{"formula": "reaction Rh(C2H4)2(Cp)* + O* → Rh(cyclo[CCHCHCHCH])(C2H4)2* + OH* on Rh(211) precovered with 7.9 O per nm²", "case": "1.78 nm² cell", "xc": "rev-vdW-DF2", "remark": "the layer rearranges into a higher form than its reference, and a lower one may exist", "C-H distance in the transition state (breaking bond) [Å]": 1.68, "H-O distance in the transition state (forming bond) [Å]": 1.05, "magnitude of the transition state's imaginary frequency (rigid slab) [cm-1]": 196, "net Bader charge on the adsorbate in the transition state [e]": -0.34, "zero-point correction to the forward barrier [eV]": -0.12}
{"formula": "O-assisted conversion of cod* into cyclo[CH2CH2CHCHCH2CHCHCH]* + OH* on Ir(100)", "case": "cod: 1,5-cyclooctadiene", "xc": "rev-vdW-DF2", "C-H distance in the transition state (breaking bond) [Å]": 1.30, "H-O distance in the transition state (forming bond) [Å]": 1.27, "magnitude of the transition state's imaginary frequency (rigid slab) [cm-1]": 1030, "net Bader charge on the adsorbate in the transition state [e]": -0.63, "zero-point correction to the forward barrier [eV]": -0.14}
{"formula": "reaction Ti(N(CH3)2)4* → Ti(CH3NCH2)(N(CH3)2)3* + H* on Si-terminated C54-TiSi2(111) precovered with 7.7 CH3 per nm²", "case": "1.82 nm² cell", "xc": "rev-vdW-DF2", "remark": "the surface itself rearranges", "C-H distance in the transition state (breaking bond) [Å]": 2.06, "magnitude of the transition state's imaginary frequency (rigid slab) [cm-1]": 82, "net Bader charge on the adsorbate in the transition state [e]": -0.09, "zero-point correction to the forward barrier [eV]": -0.12}
{"formula": "W(CH3)6* → W(CH2)(CH3)5* + H* step on Si-terminated t-WSi2(112) at a CH3 precoverage of 4.8 nm⁻²", "case": "1.24 nm² cell", "xc": "rev-vdW-DF2", "remark": "a lower path, on which other bonds change too, may exist", "C-H distance in the transition state (breaking bond) [Å]": 2.23, "magnitude of the transition state's imaginary frequency (rigid slab) [cm-1]": 408, "net Bader charge on the adsorbate in the transition state [e]": -0.71, "zero-point correction to the forward barrier [eV]": -0.19}
{"formula": "elementary step CH3CH(CH3)NCHCHNC(CH3)CH3* + * → CH3CH(CH3)NCHCNC(CH3)CH3* + H* on Ni(111)", "xc": "rev-vdW-DF2", "C-H distance in the transition state (breaking bond) [Å]": 1.64, "magnitude of the transition state's imaginary frequency (rigid slab) [cm-1]": 874, "net Bader charge on the adsorbate in the transition state [e]": -0.57, "zero-point correction to the forward barrier [eV]": -0.16}
{"formula": "hydrogen transfer from adsorbed CH3CH2C to the Si-terminated HfSi(210) surface (b < c < a setting) to form adsorbed CH3CHC", "xc": "rev-vdW-DF2", "C-H distance in the transition state (breaking bond) [Å]": 1.66, "magnitude of the transition state's imaginary frequency (rigid slab) [cm-1]": 945, "net Bader charge on the adsorbate in the transition state [e]": -1.66, "zero-point correction to the forward barrier [eV]": -0.15}